First-principles data

We ran r2SCAN meta-GGA on Ru2MnCsO8 (P-1) and found that its spacing between the uppermost valence band and the next one of like spin is 0.10 eV.